DFT results

| crystal | case | method | remark | result |
|---|---|---|---|---|
| a free-standing (011) film of 8 cation layers cut from polar orthorhombic (Pca21) Hf0.5Zr0.5O2 | polar axis c, Hf and Zr in alternate planes, with 1 × (O added as a peroxide) on each face per 37 Å² cell, faces named by its polarization as cut | r²SCAN+rVV10 | not checked against measurements; the film left that phase as it relaxed, and what it became depends on the search | d_1,2 (cation layers numbered from the P+ surface) 1.149 Å; d_2,3 (cation layers numbered from the P+ surface) 2.501 Å; d_3,4 (cation layers numbered from the P+ surface) 1.273 Å; d_4,5 (cation layers numbered from the P+ surface) 2.408 Å; d_5,6 (cation layers numbered from the P+ surface) 1.273 Å; d_6,7 (cation layers numbered from the P+ surface) 2.501 Å |
| free-standing TiO₂ in the rutile structure (P42/mnm, (001) slab, thickness = 10 cation layers) | 2×2 cell, with 3 × (O added as a peroxide) on each face per 84 Å² cell | r²SCAN+rVV10 | not checked against measurements | cation-plane spacing d(1–2), numbered from the outermost plane, mean of top and bottom 1.051 Å; cation-plane spacing d(2–3), numbered from the outermost plane, mean of top and bottom 1.847 Å; cation-plane spacing d(3–4), numbered from the outermost plane, mean of top and bottom 1.192 Å; cation-plane spacing d(4–5), numbered from the outermost plane, mean of top and bottom 1.750 Å; cation-plane spacing d(5–6), numbered from the outermost plane, mean of top and bottom 1.225 Å |